Formula, Symmetry, Theory, Net moment [μB per atom]
tetragonal CrNiAl₂, P4/mmm, MS0, 0.6